Compound & Space group & System & Theory & Result \\
\hline
HfTa2MoC4 & R3m & - & LAK & DOS near E$_F$ (about ±0.2 eV) 0.312 states/eV per atom \\
GdPt$_5$ & No. 191 & - & DFT (PBEsol) & DOS near E$_F$ (about ±0.2 eV) 0.728 states/eV per atom; spin polarisation of the electronic states near the Fermi level 0.44 %; maximum spin magnetic moment on a single atom 6.758 μB \\
NbMo$_2$ & No. 164 & +4.5% [1$\bar{1}$00]/[0001] shear strain & DFT (PBEsol) & DOS near E$_F$ (about ±0.2 eV) 0.548 states/eV per atom; ΔE vs. the undeformed cell 12.14 meV per atom; shear stress component 5.485 GPa \\
ordered Sn$_{0.625}$Ge$_{0.375}$ & No. 8 & Cm configuration, 50% heteroatomic pairs & DFT (PBEsol) & DOS near E$_F$ (about ±0.2 eV) 0.089 states/eV per atom; energy relative to the Cm ordering with 75% unlike pairs 14.76 meV per atom \\
ordered Sn$_{0.5}$Si$_{2.5}$C & No. 8 & (001) in-plane biaxial strain of +3%, no out-of-plane cell relaxation & DFT (r2SCAN) & DOS near E$_F$ (about ±0.2 eV) 0.041 states/eV per atom; half-trace of the in-plane stress tensor (compression negative) 7.754 GPa \\
TaCrMoC3 & P3m1 & +1% biaxial strain in the (0001) plane & DFT (PBEsol) & DOS near E$_F$ (about ±0.2 eV) 0.455 states/eV per atom; spin polarisation of the electronic states near the Fermi level -4.06 %; maximum spin magnetic moment on a single atom 1.766 μB \\
MoRuN & No. 119 & - & DFT (r2SCAN) & DOS near E$_F$ (about ±0.2 eV) 0.787 states/eV per atom \\
Ni2CuSn & Ama2 & +1% biaxial strain in the (001) plane & DFT (PBEsol) & DOS near E$_F$ (about ±0.2 eV) 0.593 states/eV per atom; ΔE vs. the undeformed cell 2.033 meV per atom; half-trace of the in-plane stress tensor (compression negative) 2.532 GPa \\
RuIrGeSi & No. 99 & -1% (001) biaxial strain & DFT (r2SCAN) & DOS near E$_F$ (about ±0.2 eV) 0.367 states/eV per atom; mean magnitude of the group velocity on the Fermi surface 6.127 10⁵ m/s; ΔE vs. the undeformed cell 3.361 meV per atom; half-trace of the in-plane stress tensor (compression negative) -4.182 GPa \\
simple cubic Bi & - & - & AM05 & DOS near E$_F$ (about ±0.2 eV) 0.551 states/eV per atom; mean magnitude of the group velocity on the Fermi surface 16.95 10⁵ m/s \\
1T-PtSe$_2$ & - & - & PBE+D3(BJ) & DOS near E$_F$ (about ±0.2 eV) 0.239 states/eV per atom; Voigt–Reuss–Hill shear modulus 43.52 GPa; aggregate Young's modulus Y (VRH) 108.1 GPa; single-crystal elastic constant C11 192.4 GPa; single-crystal elastic constant C12 62.01 GPa; single-crystal elastic constant C13 42.59 GPa \\
B2 TiRu & - & - & MS2 & DOS near E$_F$ (about ±0.2 eV) 0.226 states/eV per atom; mean magnitude of the group velocity on the Fermi surface 7.354 10⁵ m/s \\
NbMoCN & No. 156 & - & DFT (PBEsol) & DOS near E$_F$ (about ±0.2 eV) 0.294 states/eV per atom; mean magnitude of the group velocity on the Fermi surface 3.436 10⁵ m/s \\
Ir$_2$RhNiAl$_4$ & No. 99 & (001) in-plane biaxial strain of +2.25%, no out-of-plane cell relaxation & DFT (PBEsol) & DOS near E$_F$ (about ±0.2 eV) 0.415 states/eV per atom \\
HfPt$_2$Se$_6$ & No. 164 & -0.5% axial strain in the [1$\bar{1}$00] direction & vdW-DF & DOS near E$_F$ (about ±0.2 eV) 0.112 states/eV per atom \\
MnFeCoSn & No. 216 & -2.25% axial strain in the [110] direction & DFT-LDA & DOS near E$_F$ (about ±0.2 eV) 0.881 states/eV per atom; mean magnitude of the group velocity on the Fermi surface 1.486 10⁵ m/s; spin polarisation of the electronic states near the Fermi level 66.79 %; maximum spin magnetic moment on a single atom 2.705 μB \\
Zr2MoHfSi4 & Pm & - & DFT-LDA & DOS near E$_F$ (about ±0.2 eV) 0.546 states/eV per atom \\
NbMoN$_2$ & No. 156 & - & DFT (PBE) & DOS near E$_F$ (about ±0.2 eV) 0.336 states/eV per atom \\
Na$_2$BaNBr & No. 123 & +1% (110) biaxial strain & DFT (PBEsol) & DOS near E$_F$ (about ±0.2 eV) 0.320 states/eV per atom; ΔE vs. the undeformed cell 1.009 meV per atom; half-trace of the in-plane stress tensor (compression negative) 0.676 GPa \\
ZrNbF$_6$ & No. 225 & -1.5% (001) biaxial strain & DFT (PBEsol) & DOS near E$_F$ (about ±0.2 eV) 0.920 states/eV per atom; ΔE vs. the undeformed cell 8.100 meV per atom; half-trace of the in-plane stress tensor (compression negative) -4.660 GPa \\
AuCuSnBi & P3m1 & -1% biaxial strain in the (11-20) plane & DFT (r2SCAN) & DOS near E$_F$ (about ±0.2 eV) 0.418 states/eV per atom; mean magnitude of the group velocity on the Fermi surface 8.437 10⁵ m/s; ΔE vs. the undeformed cell 1.609 meV per atom; half-trace of the in-plane stress tensor (compression negative) -1.093 GPa \\
Ti$_3$W$_4$ & No. 69 & - & r2SCAN+rVV10 & DOS near E$_F$ (about ±0.2 eV) 1.120 states/eV per atom \\
ordered W$_{0.25}$Mo$_{0.75}$ & No. 123 & - & DFT (PBEsol) & DOS near E$_F$ (about ±0.2 eV) 0.581 states/eV per atom; Voigt–Reuss–Hill shear modulus 134.9 GPa; aggregate Young's modulus Y (VRH) 350.7 GPa; single-crystal elastic constant C11 464.8 GPa; single-crystal elastic constant C12 227.5 GPa; single-crystal elastic constant C13 182.0 GPa \\
TaMnRuAl & No. 216 & - & DFT (r2SCAN) & DOS near E$_F$ (about ±0.2 eV) 0.731 states/eV per atom; mean magnitude of the group velocity on the Fermi surface 2.284 10⁵ m/s; spin polarisation of the electronic states near the Fermi level -96.47 %; maximum spin magnetic moment on a single atom 1.134 μB \\